Computed values

Compound, Space group, Functional, Formation energy from the elements [eV/atom]
Pd7Ni2Cu19, P4/mmm, PBE, -0.08